Calculated properties

| formula | symmetry | system | functional | mean outward displacement of first-shell atoms from the defect site [angstrom] | largest displacement of a host atom [angstrom] |
|---|---|---|---|---|---|
| CoNiAl2 | P4/mmm | neutral Ni vacancy, 32-atom cell | DFT (PBE) | -0.051 | 0.051 |